| Formula | Case | Theory | Remark | E_B(Ga 2p) − ⟨E_B(Ga 2p, defect-free film)⟩ [eV] |
|---|---|---|---|---|
| amorphous phase of InGaZnO4 (3 K/ps quench) | Ga atom (neighbours O at 1.86, 1.86, 2.10 and 2.12 Å; H at 1.61 Å; nearest metal Zn at 3.09 Å; 1.5 Å from the defect) at an O vacancy holding one H (charge +1; as H on metal; the missing O was bonded to 1 In and 2 Ga; nearest metals Ga at 1.5 Å, Ga at 2.0 Å, In at 2.5 Å, In at 3.2 Å and Ga at 3.6 Å) | r2SCAN ΔSCF | not checked against measurements; a learned potential made the glass; includes a lasting rearrangement of the glass; without the cell's charged background, about 0.2 eV higher per unit of positive charge | 0.44 |